| Crystal | Space group | System | Functional | Result |
|---|---|---|---|---|
| In2Al2BAs5 | Cm | (010) surface, 4.0 Å film | DFT (PBEsol) | average nearest-neighbour interatomic distance 2.291 Å; film thickness (nucleus to nucleus) 3.333 Å; shortest interatomic distance d_min 1.998 Å |
| AlTaCSi(11-20) | R3m, No. 160 | thickness t = 6.1 Å | DFT (PBE) | average nearest-neighbour interatomic distance 2.128 Å; film thickness (nucleus to nucleus) 5.116 Å; shortest interatomic distance d_min 1.980 Å |
| Cd2Hg3SeTe4(100) | Imm2, No. 44 | thickness t = 4.6 Å | DFT (PBEsol) | average nearest-neighbour interatomic distance 2.687 Å; film thickness (nucleus to nucleus) 3.151 Å; shortest interatomic distance d_min 2.582 Å |
| MgBrI | P3m1 | sheet, 3 layers | PBE+D3(BJ) | average nearest-neighbour interatomic distance 2.773 Å; thickness between the outermost atoms 16.27 Å; average interlayer spacing 6.542 Å |
| InGaS2 | R3m | sheet, 4 layers | PBE+D3(BJ) | average nearest-neighbour interatomic distance 2.446 Å; thickness between the outermost atoms 28.57 Å; average interlayer spacing 7.876 Å |
| LiSbO2 | P4mm | sheet, 4 layers | rev-vdW-DF2 | average nearest-neighbour interatomic distance 1.995 Å; thickness between the outermost atoms 14.26 Å; average interlayer spacing 4.262 Å |
| InAl2P3 | P3m1 | (11-20) surface, 8.0 Å film | DFT (PBE) | average nearest-neighbour interatomic distance 2.385 Å; film thickness (nucleus to nucleus) 6.829 Å; shortest interatomic distance d_min 2.331 Å |
| PbBrI | P3m1, No. 156 | nanosheet, 1L | rev-vdW-DF2 | average nearest-neighbour interatomic distance 3.124 Å; thickness between the outermost atoms 3.592 Å; cell parameter a 4.486 Å |
| W2MoS3Se3 | Cm | sheet, 2 layers | PBE+D3(BJ) | average nearest-neighbour interatomic distance 2.446 Å; thickness between the outermost atoms 9.705 Å; average interlayer spacing 6.261 Å |
| half-Heusler MnPtSb(110) | - | thickness t = 4.4 Å | DFT (PBE) | average nearest-neighbour interatomic distance 2.568 Å; film thickness (nucleus to nucleus) 2.570 Å; shortest interatomic distance d_min 2.510 Å |
| B4N3P(11-20) | P3m1, No. 156 | thickness t = 4.0 Å | DFT (PBEsol) | average nearest-neighbour interatomic distance 1.537 Å; film thickness (nucleus to nucleus) 3.638 Å; shortest interatomic distance d_min 1.425 Å |
| zircon-type LuPO4(110) | I41/amd, No. 141 | thickness t = 9.6 Å | r2SCAN meta-GGA | average nearest-neighbour interatomic distance 1.656 Å; film thickness (nucleus to nucleus) 9.022 Å; shortest interatomic distance d_min 1.527 Å |
| MgCdSSe(11-20) | P3m1, No. 156 | thickness t = 16.7 Å | DFT (PBEsol) | average nearest-neighbour interatomic distance 2.475 Å; film thickness (nucleus to nucleus) 15.07 Å; shortest interatomic distance d_min 2.368 Å |
| HfMoCN(11-20) | P3m1, No. 156 | thickness t = 4.5 Å | DFT (PBEsol) | average nearest-neighbour interatomic distance 2.069 Å; film thickness (nucleus to nucleus) 3.034 Å; shortest interatomic distance d_min 2.012 Å |
| ZrTiO4(100) | Pmn21, No. 31 | thickness t = 7.8 Å | DFT (PBEsol) | average nearest-neighbour interatomic distance 1.848 Å; film thickness (nucleus to nucleus) 6.207 Å; shortest interatomic distance d_min 1.788 Å |
| MnCuInAl | P4mm | (110) surface, 6.3 Å film | DFT (PBE) | average nearest-neighbour interatomic distance 2.625 Å; film thickness (nucleus to nucleus) 4.991 Å; shortest interatomic distance d_min 2.540 Å |
| TaNbC2(11-20) | P-6m2, No. 187 | thickness t = 7.4 Å | DFT (PBE) | average nearest-neighbour interatomic distance 2.086 Å; film thickness (nucleus to nucleus) 6.013 Å; shortest interatomic distance d_min 2.025 Å |
| CaGa2P2 | P63/mmc | (11-20) surface, 7.7 Å film | DFT (PBE) | average nearest-neighbour interatomic distance 2.433 Å; film thickness (nucleus to nucleus) 5.976 Å; shortest interatomic distance d_min 2.285 Å |
| CsSeO4(001) | I41/amd, No. 141 | thickness t = 7.3 Å | DFT (PBEsol) | average nearest-neighbour interatomic distance 1.887 Å; film thickness (nucleus to nucleus) 5.287 Å; shortest interatomic distance d_min 1.657 Å |
| InGa2N3(100) | Cmc21, No. 36 | thickness t = 5.0 Å | DFT (PBEsol) | average nearest-neighbour interatomic distance 1.903 Å; film thickness (nucleus to nucleus) 3.562 Å; shortest interatomic distance d_min 1.837 Å |
| In2AlN3 | Imm2 | (010) surface, 10.2 Å film | DFT (PBEsol) | average nearest-neighbour interatomic distance 1.966 Å; film thickness (nucleus to nucleus) 8.289 Å; shortest interatomic distance d_min 1.876 Å |
| GaAl2Sb3(010) | Imm2, No. 44 | thickness t = 6.5 Å | DFT (PBEsol) | average nearest-neighbour interatomic distance 2.666 Å; film thickness (nucleus to nucleus) 4.882 Å; shortest interatomic distance d_min 2.663 Å |
| WMoO6 | Pmc21, No. 26 | nanosheet, 1L | rVV10 | average nearest-neighbour interatomic distance 1.791 Å; thickness between the outermost atoms 6.443 Å; cell parameter a 3.732 Å; b lattice parameter 3.856 Å |
| ε-Cu3Sn(001) | Pmmn, No. 59 | thickness t = 9.6 Å | DFT (PBEsol) | average nearest-neighbour interatomic distance 2.564 Å; film thickness (nucleus to nucleus) 8.054 Å; shortest interatomic distance d_min 2.491 Å |